Within WC, InLa3Ba3O9 (space group R3, no. 146) (remark: doubtful: it includes the strain energy of another functional's geometry) is found to have a formation enthalpy of -3.0 eV atom⁻¹.
Within GGA-PBEsol, Mn4MgSe2Te3 (space group I-4m2, no. 119) (spins ferromagnetic) is found to have a formation enthalpy of -0.2 eV atom⁻¹.
Within HSE06+D3(BJ), Al2B4N3As3 (space group Amm2, no. 38) (remark: doubtful: it includes the strain energy of another functional's geometry) is found to have a formation enthalpy of -0.1 eV atom⁻¹.
Within GGA-PBEsol, Sc4PSeS2 (space group Imma, no. 74) (Imma order with 62% unlike pairs) is found to have a formation enthalpy of -1.8 eV atom⁻¹.
Within HSE, FeV10 (space group C2/m, no. 12) is found to have a formation enthalpy of 0.0 eV atom⁻¹.
NiTiSi2 (space group Pmn2_1, no. 31) was studied in BEEF-vdW, where its formation enthalpy equals -0.5 eV atom⁻¹.
Sc4AsSb2Bi (space group P2/m) was studied in HSE (remark: doubtful: it includes the strain energy of another functional's geometry), where its formation enthalpy equals -1.1 eV atom⁻¹.
Fe3PdPt2 (space group P3m1, no. 156) was studied in HSE, where its formation enthalpy equals -0.3 eV atom⁻¹.